Simulation summary

Q: What does DFT (r2SCAN) give for TiCu2P2 in P-3m1, No. 164?
A: The colour CIELAB (L*) is 78, the colour CIELAB (a*) is 0.00, the colour CIELAB (b*) is -1 and the colour CIELAB (C*) is 1.